Computed values

We ran PBEsol on chalcopyrite MgGeAs₂ (at 3 GPa) and found that its lowest optical-branch frequency at the BZ center (negative for an imaginary mode) is 52.59 cm-1.

When ScZr₃O in Pm-3m, #221 is calculated with r2SCAN, the lowest optical-branch frequency at the BZ center (negative for an imaginary mode) is 128.1 cm-1.

We ran PET-OMat-S (machine-learned potential) on Na₄AgI₅ in Immm, #71 and found that its lowest optical-branch frequency at the BZ center (negative for an imaginary mode) is -32.28 cm-1.

When MgSc₂Se₄ in R-3m, #166 is calculated with r²SCAN+D3(BJ), the lowest optical-branch frequency at the BZ center (negative for an imaginary mode) is 20.29 cm-1.

When AgHg₂InS₄ in I-42m, #121 is calculated with LDA, the lowest optical-branch frequency at the BZ center (negative for an imaginary mode) is 21.28 cm-1.

When LaCoP in I4₁md, #109 (+1.6% biaxial strain in the (001) plane, other dimensions held) is calculated with PET-OMat-S (machine-learned potential), the lowest optical-branch frequency at the BZ center (negative for an imaginary mode) is 79.31 cm-1.

When NaCaLaF₆ in P3, #143 is calculated with PET-MAD-S 1.6 (machine-learned potential), the lowest optical-branch frequency at the BZ center (negative for an imaginary mode) is 99.06 cm-1.

We ran r2SCAN on TiNbAu in P4/nmm, #129 (at 8 GPa) and found that its lowest optical-branch frequency at the BZ center (negative for an imaginary mode) is 87.22 cm-1.